Computed values

Cd-site Hg in monoclinic CdCu₂SiS₂Se₂ (C2) (1-in-4 replacement) was studied in PET-OMat-S+D3(BJ) (machine-learned potential), where its energy of substitution equals 0.8 eV.
Within hybrid DFT (HSE06), Ag-site Cd in tetragonal ZnAgCaSi₂ (I-4m2) (1-in-5 replacement) is found to have an energy of substitution of 0.4 eV.
Within DFT (PBEsol), Ga-site Pb (site 4 of 4) in rhombohedral ordered In₀.₁₂₅Ga₀.₅Al₀.₃₇₅Sb (R3m) (1-in-16 replacement) is found to have an energy of substitution of 1.1 eV.
Within rVV10, Te-site Bi (site 3 of 3) in trigonal Pt₂TiSe₃Te₃ (P3m1) (1-in-12 replacement) is found to have an energy of substitution of 0.2 eV.
Within hybrid DFT (HSE06), Y substituting for Nb (site 3 of 3) in Nb5Si3 (Fmmm) (1 in 20) (remark: doubtful: it includes the strain energy of another functional's geometry) is found to have an energy of substitution of 1.0 eV.
Within DFT (r2SCAN), Cr-site Ca in C40 CrSi₂ (1-in-9 replacement) is found to have an energy of substitution of 4.7 eV.
Within MACE-MPA-0 (machine-learned potential), I-site Te (5-fold site) in orthorhombic CaCsI₃ (Cmcm) (1-in-18 replacement) is found to have an energy of substitution of 1.5 eV.
Within DFT (LDA), As-site S in orthorhombic ordered In₀.₂₅Ga₀.₇₅P₀.₅As₀.₅ (Amm2) (1-in-8 replacement) (remark: doubtful: it includes the strain energy of another functional's geometry) is found to have an energy of substitution of -0.1 eV.
Ga-site Re in hexagonal GaS (1-in-16 replacement) was studied in DFT (LDA) (remark: doubtful: it includes the strain energy of another functional's geometry), where its energy of substitution equals 3.8 eV.
Within SevenNet-l3i5 (machine-learned potential), Cr substituting for Fe in FeCo3Ni (R3m) (1 in 7) is found to have an energy of substitution of 0.0 eV.
S-site Ge in 2H-NbS₂ (P6₃/mmc) (1-in-16 replacement) was studied in DFT (LDA) (remark: doubtful: it includes the strain energy of another functional's geometry), where its energy of substitution equals 1.9 eV.
Ga substituting for Al (next to 2 Al, 4 B and 8 Ru) in Ru4Al3B2 (P4/mmm) (1 in 12) was studied in PET-OMat-S (machine-learned potential), where its energy of substitution equals 1.3 eV.
Ga substituting for Be (next to 10 Be, 1 Ni and 3 Zn) in Be6NiZn (R-3m) (1 in 24) was studied in PET-OMat-S (machine-learned potential), where its energy of substitution equals 0.9 eV.
Sb substituting for Se (site 2 of 4) in PbCd5Se6 (R3) (1 in 24) was studied in DFT (PBEsol), where its energy of substitution equals 1.8 eV.
Cd substituting for Cu in La2AuCu2 (P4/mbm) (1 in 12) was studied in MACE-MPA-0 (machine-learned potential), where its energy of substitution equals 0.4 eV.
Mg substituting for Co in CoPO4 (Pnma) (1 in 8) was studied in r2SCAN+rVV10 (remark: not the ground state), where its energy of substitution equals -3.1 eV.
Within r2SCAN-L, Ir-site Ru (5-fold site) in tetragonal Ir₅Ge₇ (I4mm) (1-in-15 replacement) (remark: doubtful: it includes the strain energy of another functional's geometry) is found to have an energy of substitution of 0.3 eV.
Co substituting for Cu (6-fold site) in CaCu4P2 (R-3m) (1 in 16) was studied in BEEF-vdW (remark: doubtful: it includes the strain energy of another functional's geometry), where its energy of substitution equals 0.3 eV.
Within hybrid DFT (HSE06), V substituting for Hf in HfZr2Cu (P4/mmm) (1 in 8) is found to have an energy of substitution of 0.9 eV.
Ag-site Li (site 2 of 5) in trigonal Sn₃Ag₅Pd₄ (P3m1) (1-in-20 replacement) was studied in SevenNet-0 (machine-learned potential), where its energy of substitution equals -0.7 eV.
Hg-site Sb (site 1 of 4) in monoclinic ordered Cd₀.₁₂₅Hg₀.₅Zn₀.₃₇₅Te (Cm) (1-in-12 replacement) was studied in DFT (PBEsol) (remark: doubtful), where its energy of substitution equals 1.4 eV.
Within DFT (PBEsol), K-site Cs (site 2 of 2) in monoclinic Cu₂K₂GeS₄ (P2/c) (1-in-8 replacement) is found to have an energy of substitution of 0.1 eV.
Te-site I (site 3 of 3) in monoclinic ordered Cd₀.₈Zn₀.₂Se₀.₄Te₀.₆ (C2) (1-in-9 replacement) was studied in PET-OMat-S+D3(BJ) (machine-learned potential), where its energy of substitution equals 0.1 eV.
Hf-site Sc in hexagonal ordered Hf₀.₅Ti₀.₅As₀.₅P₀.₅ (P-6m2) (1-in-8 replacement) was studied in DFT (r2SCAN), where its energy of substitution equals -0.5 eV.